formula  symmetry  case  theory  remark  result
Co₂Lu  I4₁/amd, tetragonal  -  PBEsol  doubtful  density of states within about 0.4 eV of the Fermi level 1.224 states/eV per atom; spin polarisation near the Fermi level -44.99 %; largest spin moment on one atom 1.061 μB
InCr₄  P1̄, triclinic  -  SCAN  -  density of states within about 0.4 eV of the Fermi level 0.711 states/eV per atom
eta-Sn₄Au  Ccce, orthorhombic  -  LDA  -  density of states within about 0.4 eV of the Fermi level 0.451 states/eV per atom
WNb₅  C2/m, monoclinic  -  PBEsol  -  density of states within about 0.4 eV of the Fermi level 1.185 states/eV per atom; shear modulus (Hill average) 34.26 GPa; Young's modulus (Hill average) 97.23 GPa; highest zone-centre vibration of the computed cell 222.1 cm⁻¹; Poisson's ratio (Hill average) 0.419; longitudinal speed of sound in a polycrystal 4.840 km/s
La3Y3Zn3AlGa2  Imm2  -  AM05  -  density of states within about 0.4 eV of the Fermi level 0.785 states/eV per atom
Mo₂SrGe₂C  P4/mmm, tetragonal  -  HSE06  -  density of states within about 0.4 eV of the Fermi level 0.288 states/eV per atom; highest zone-centre vibration of the computed cell 717.1 cm⁻¹
Al₃W₃Nb₂TaTi₃  Cmm2, orthorhombic  -  r2SCAN  -  density of states within about 0.4 eV of the Fermi level 0.531 states/eV per atom; highest zone-centre vibration of the computed cell 334.2 cm⁻¹; energy of mixing from TiNbWAl and TiTaWAl in the P4mm structure 0.363 meV/atom
Mg2ScAg3  P4/mmm  -  HSE12s  -  density of states within about 0.4 eV of the Fermi level 0.387 states/eV per atom
SnAg₄Sb  P4mm, tetragonal  -  rMS-RPBEl  -  density of states within about 0.4 eV of the Fermi level 0.309 states/eV per atom
HfTi₅N₆  P3̄m1, trigonal  -  r²SCAN+SOC  -  density of states within about 0.4 eV of the Fermi level 0.388 states/eV per atom
Ta₃P₅  Cmcm, orthorhombic  +1.5% biaxial strain in the (010) plane  LDA  -  density of states within about 0.4 eV of the Fermi level 0.530 states/eV per atom
BaP  P6̄2m, hexagonal  on the lattice of CaP  PBEsol  -  density of states within about 0.4 eV of the Fermi level 0.423 states/eV per atom
Pd₃VSc₂  P2/m, monoclinic  -  PBEsol+SOC  -  density of states within about 0.4 eV of the Fermi level 0.908 states/eV per atom; largest spin moment on one atom 2.179 μB; largest orbital moment on one atom, in size 0.016 μB
Co₄SiGe  P4/mmm, tetragonal  -  r2SCAN  -  density of states within about 0.4 eV of the Fermi level 1.036 states/eV per atom
RuCo₂Si₂  Fmmm, orthorhombic  -  PBEsol  -  density of states within about 0.4 eV of the Fermi level 1.147 states/eV per atom; highest zone-centre vibration of the computed cell 545.2 cm⁻¹
Ba2Zn4AlGaSn2  Amm2  -  PBEsol  -  density of states within about 0.4 eV of the Fermi level 0.341 states/eV per atom; shear modulus (Hill average) 28.28 GPa; Young's modulus (Hill average) 72.08 GPa; highest zone-centre vibration of the computed cell 262.9 cm⁻¹; energy of mixing from BaZn2AlSn and BaZn2GaSn in the I4mm structure 0.519 meV/atom; Poisson's ratio (Hill average) 0.274